bcc Mo(110) on a delafossite PtCoO₂(011̄2) substrate by r²SCAN+rVV10 => work of interfacial separation 3.86 J m-2, smallest cross-interface atomic separation 2.00 Å, contact potential difference Φ(Mo) − Φ(PtCoO₂) -0.315 eV
orthorhombic W₂C(010) on an orthorhombic Mo₂C(010) substrate, fit 3 by r²SCAN+rVV10 => work of interfacial separation 7.58 J m-2, smallest cross-interface atomic separation 2.10 Å, contact potential difference Φ(W₂C) − Φ(Mo₂C) 0.318 eV
cubic ZnSe(110) on a delafossite CuCrO₂(011̄2) substrate by r²SCAN+rVV10 => work of interfacial separation 0.579 J m-2, smallest cross-interface atomic separation 2.07 Å, interfacial dipole shift 0.409 eV
MgO(110) (rock salt structure)–Cu(001) interface by r²SCAN+rVV10 (remark: this method failed a lab check: a work of adhesion's change between two substrates) => work of separation (WoS) 1.83 J m-2, work of adhesion Wad (at most 2γ_metal) 1.83 J m-2, contact angle θ 95.4 degrees; vs measured: Cu on MgO: work of adhesion = 1.92 J/m² ((100) face, 298 K, solid Cu film, assumes film roughness factor 1.14, adsorption calorimetry)
zircon-type HfSiO₄(100) on a zircon-type ZrSiO₄(100) substrate by r²SCAN+rVV10 => work of interfacial separation 2.67 J m-2, smallest cross-interface atomic separation 2.11 Å, interfacial dipole shift 0.0359 eV
cubic NaCl(100) on a cubic MgAl₂O₄(110) substrate, fit 2 by r²SCAN+rVV10 => work of interfacial separation 0.671 J m-2, smallest cross-interface atomic separation 2.19 Å, interfacial dipole shift -0.698 eV
F-43m GaAs(110) on Pna21 MgGeN2(010) by r²SCAN+rVV10 => work of interfacial separation 1.20 J m-2, smallest cross-interface atomic separation 1.90 Å, interfacial dipole shift 0.510 eV
hexagonal InGaO₃(101̄2) on an orthorhombic Rb₂S₅(001) substrate by r²SCAN+rVV10 => work of interfacial separation 0.699 J m-2, smallest cross-interface atomic separation 2.63 Å, interfacial dipole shift 2.50 eV
cubic GaAs(110) on a rhombohedral CaCN₂(112̄0) substrate, fit 2 by r²SCAN+rVV10 => work of interfacial separation 0.796 J m-2, smallest cross-interface atomic separation 2.07 Å, interfacial dipole shift 1.99 eV
trigonal MgBr₂(0001) on a cubic InSb(110) substrate by r²SCAN+rVV10 => work of interfacial separation 0.137 J m-2, smallest cross-interface atomic separation 3.66 Å, interfacial dipole shift -0.114 eV
P21/c MoO2(010) on P-6m2 GaSe(0001) by r²SCAN+rVV10 (remark: this method failed a lab check: work of separation) => work of interfacial separation 0.179 J m-2
hexagonal WC(101̄0) on an orthorhombic InGaN₂(100) [wurtzite (11-20)] substrate by r²SCAN+rVV10 (remark: this method failed a lab check: work of separation) => work of interfacial separation 2.55 J m-2
Mo₂N(100) (anti-anatase structure)–W(110) interface by r²SCAN+rVV10 => work of separation (WoS) 4.57 J m-2, work of adhesion Wad (at most 2γ_metal) 4.57 J m-2, contact angle θ 80.2 degrees, film–substrate separation 2.27 Å
orthorhombic ThS₂(001) on an orthorhombic AlTaO₄(010) substrate by r²SCAN+rVV10 => work of interfacial separation 0.899 J m-2, smallest cross-interface atomic separation 2.33 Å, interfacial dipole shift 0.439 eV
orthorhombic ScAlN₂(010) [wurtzite (10-10)] on a cubic BaZrO₃(110) substrate by r²SCAN+rVV10 => work of interfacial separation 1.55 J m-2, smallest cross-interface atomic separation 2.12 Å, interfacial dipole shift -0.330 eV
tetragonal Sn(110) on a trigonal MgO₂H₂(0001) substrate by r²SCAN+rVV10 (remark: this method failed a lab check: work of separation) => work of interfacial separation 0.259 J m-2
tetragonal Pb₂ZrTiO₆(100) [perovskite (110)] on a half-Heusler LiZnN(110) substrate by r²SCAN+rVV10 => work of interfacial separation 2.08 J m-2, smallest cross-interface atomic separation 1.84 Å, interfacial dipole shift 0.533 eV
Fm-3m CaS(100) on C2/m In2Ge2O7(110) by r²SCAN+rVV10 => work of interfacial separation 0.982 J m-2, smallest cross-interface atomic separation 2.26 Å, interfacial dipole shift -1.31 eV
δ-NbN(100) on a cubic NiAl(110) substrate by r²SCAN+rVV10 => work of interfacial separation 1.91 J m-2, smallest cross-interface atomic separation 1.94 Å, contact potential difference Φ(NbN) − Φ(NiAl) -1.79 eV
tetragonal CrO₂(110) on an α-Pt₂Si(112) substrate by r²SCAN+rVV10 => work of interfacial separation 1.88 J m-2, smallest cross-interface atomic separation 1.68 Å, contact potential difference Φ(CrO₂) − Φ(Pt₂Si) 0.890 eV
rutile IrO₂(110) on a hexagonal AlN(101̄0) substrate by r²SCAN+rVV10 (remark: this method failed a lab check: work of separation) => work of interfacial separation 2.17 J m-2
Pm-3m ScRh3(100) on Fm-3m BaO(100), fit 2 by r²SCAN+rVV10 (remark: this method failed a lab check: work of separation) => work of interfacial separation 1.24 J m-2
pyrochlore La₂Zr₂O₇(110) on an orthorhombic MoO₃(100) substrate by r²SCAN+rVV10 => work of interfacial separation 0.291 J m-2, smallest cross-interface atomic separation 2.37 Å, interfacial dipole shift -0.989 eV
Cmcm Sr3Sn2O7(100) on I4/mmm K2MgH4(001) by r²SCAN+rVV10 => work of interfacial separation 0.853 J m-2, smallest cross-interface atomic separation 2.58 Å, interfacial dipole shift 0.0547 eV
B2 HoRh(110) on a hexagonal Si₃N₄(101̄0) substrate by r²SCAN+rVV10 (remark: this method failed a lab check: work of separation) => work of interfacial separation 2.80 J m-2
rhombohedral Ba₃Nb₂O₈(011̄2) on a tetragonal BaHfN₂(001) substrate by r²SCAN+rVV10 => work of interfacial separation 0.701 J m-2, smallest cross-interface atomic separation 2.53 Å, interfacial dipole shift 0.434 eV
Fm-3m CoSi2(111) on Fm-3m CaO(100) by r²SCAN+rVV10 (remark: this method failed a lab check: work of separation) => work of interfacial separation 1.15 J m-2
hexagonal WC(101̄0) on a TiSi₂(111) [Fddd] substrate, fit 2 by r²SCAN+rVV10 => work of interfacial separation 3.02 J m-2, smallest cross-interface atomic separation 1.78 Å, contact potential difference Φ(WC) − Φ(TiSi₂) 0.861 eV
rutile IrO₂(101) on a hexagonal MgTe(101̄0) substrate by r²SCAN+rVV10 (remark: this method failed a lab check: work of separation) => work of interfacial separation 1.49 J m-2
F-43m ZnTe(111)B on R-3 Zn2SiO4(21-31) by r²SCAN+rVV10 => work of interfacial separation 1.07 J m-2, smallest cross-interface atomic separation 1.88 Å, interfacial dipole shift 0.102 eV
trigonal HfTe₂(0001) on a cubic AlAs(111)A substrate, fit 2 by r²SCAN+rVV10 (remark: this method failed a lab check: work of separation) => work of interfacial separation 0.508 J m-2
fcc Al(111) on a cubic HfO₂(111) substrate by r²SCAN+rVV10 (remark: this method failed a lab check: work of separation) => work of interfacial separation 0.945 J m-2